| Crystal | Symmetry | Method | Cohesive energy by diffusion Monte Carlo [eV per atom] |
|---|---|---|---|
| MgBe8C3N2 | I-4m2 | diffusion Monte Carlo on cohesion (with LDA's fixed nodes) | 4.91 |
| Be3Al2C3 | P3m1 | diffusion Monte Carlo on cohesion (with LDA's fixed nodes) | 5.19 |
| B46C13 | P1 | diffusion Monte Carlo on cohesion (with LDA's fixed nodes) | 6.50 |
| calcite-type AlBO3 | R-3c | diffusion Monte Carlo on cohesion (with LDA's fixed nodes) | 6.60 |
| Rb2KZrSeClF4 | P4mm | diffusion Monte Carlo on cohesion (with LDA's fixed nodes) | 4.55 |
| P2SI4 | Fdd2 | diffusion Monte Carlo on cohesion (with LDA's fixed nodes) | 2.19 |
| strontium zirconium oxide (SrZrO3) | Imma | diffusion Monte Carlo on cohesion (with LDA's fixed nodes) | 6.74 |
| K2NiF4-type C2S | - | diffusion Monte Carlo on cohesion (with LDA's fixed nodes) | 5.97 |